First-principles data

formula; theory; energy relative to the starting structure [eV]
Si: the Si(001) surface with 1 Cl, 1 Ge and 3 Si added, structure c5bc70; r2SCAN meta-GGA; -1.66